First-principles data

With LDA, we obtain for the (11-20) surface plane of Y2ScN3 (space group P-3m1, no. 164) (6.7 Å thick) an ionization potential (IP) of 3.4 eV.
Calculations on a two-dimensional crystal of W2Mo3S2Se8 (space group Cm, no. 8) (2-layer-thick film) with HSE06+D3(BJ) (remark: doubtful) yield an ionization potential (IP) of 5.5 eV.
Calculations on the (111) surface plane of Rb2ZrBr6 (space group Fm-3m, no. 225) (18.4 Å thick) with HISS yield an ionization potential (IP) of 7.6 eV.
Calculations on the (010) surface plane of RbH2OF (space group Pnma, no. 62) (6.2 Å thick) with GGA-PBEsol yield an ionization potential (IP) of 6.4 eV.
With r2SCAN+D3(BJ), we obtain for a sheet of CaThBr6 (space group Pmma) (1 layer) (remark: doubtful: a label or description may not fit the structure that was computed) an ionization potential (IP) of 6.7 eV.
With N12, we obtain for the (100) surface plane of high-pressure UO3 (7.8 Å thick) an ionization potential (IP) of 7.1 eV.
Calculations on the S_Br defect in a sheet of LaBrI2 (1 in every 8 substituted) with GGA-PBEsol yield an ionization potential (IP) of 6.1 eV.
Calculations on the Cd_Zn defect in a sheet of SnZnSSe (1 in every 9 substituted) with AM05 (remark: doubtful) yield an ionization potential (IP) of 5.6 eV.
With r²SCAN, we obtain for the (110) surface plane of anatase HfO2 (8.4 Å thick) an ionization potential (IP) of 6.6 eV.
With HSE, we obtain for the (10-11) surface of In2Te3 (space group R-3c) (12.2 Å film) an ionization potential (IP) of 5.5 eV.
With HSE06+D3(BJ), we obtain for a two-dimensional crystal of In5Ga3Te4Se4 (space group Cm, no. 8) (1 layer thick) (remark: doubtful) an ionization potential (IP) of 5.6 eV.
Calculations on a two-dimensional crystal of As2Se3 (space group P-3m1, no. 164) (1 layer thick) with r2SCAN+D3(BJ) yield an ionization potential (IP) of 5.4 eV.